Within r2SCAN+rVV10, a self-standing CeO₂(111) film of 6 cationic layers derived from the bulk Fm-3m fluorite structure (1×2 cell, bare, doped with 2 La for Ce and 1 O vacancy per 102 Å² cell, dopants in the second cation layer) (remark: this method missed its lab check) is found to have an energy of segregation from the slab's innermost layers (negative when energetically favourable) of -0.196 eV per La.